Simulation summary

Formula & Space group & Theory & Formation energy per atom [eV per atom] \\
\hline
Hf$_{2}$In & P6$_{3}$/mmc & LDA & -0.20 \\
Pb$_{4}$SnS$_{4}$Se & R$\bar{3}$m & r²SCAN & -0.63 \\
Zr2N2S & I4/mmm & HSE & -1.68 \\
FrRbAg$_{2}$Te$_{2}$ & P$\bar{3}$m1 & PET-MAD-S 1.6 (machine-learned potential) & -0.75 \\
Ge$_{2}$Bi$_{2}$Se$_{5}$ & R3m & r2SCAN+rVV10 & -0.29 \\
MnRhPtAl & F$\bar{4}$3m & GGA-PBEsol & -0.65 \\
Ga$_{2}$AlPAs$_{2}$ & Cm & r²SCAN & -0.54 \\
KLu$_{2}$F$_{7}$ & Cmmm & GGA-PBEsol & -3.82 \\
Ba$_{2}$AgAu$_{4}$Bi$_{3}$ & P$\bar{4}$m2 & rev-vdW-DF2 & -0.45 \\
Sr$_{3}$Bi$_{2}$Se$_{6}$ & R$\bar{3}$m & r2SCAN+D3(BJ) & -1.49 \\
Ga$_{2}$Al$_{5}$As$_{5}$Bi$_{2}$ & R3m & GGA-PBEsol & -0.24 \\
VOsSb & F-43m & GGA-PBEsol & -0.06 \\